Simulation summary

compound, system, method, remark, highest overall energy barrier for domain-wall motion past the defect in the easier direction [eV], highest overall energy barrier for domain-wall motion past the defect in the harder direction [eV]
Si dopant on the Hf site at the 180° (010) domain wall in orthorhombic Pca2_1 HfO2, "tetragonal pattern maintained, polar layers aligned, -2% biaxial strain orthogonal to the polar axis, defect charge q = 0, located at (0, 0, 0) of the non-polar parent cell, one defect per 52 Å² of wall, oxygen staying within its cation tetrahedron as the wall moves", r²SCAN on r²SCAN+rVV10 geometries, not checked against measurements; the wall slides freely from some places; a well on the path isn't counted, 0.896, 0.897